MoSe3SnTe [P3m1], I_Te, 1/4 substitution by DFT-HSE06 => electronic density of states near the Fermi level (within about 0.4 eV) 0.231 states/eV per atom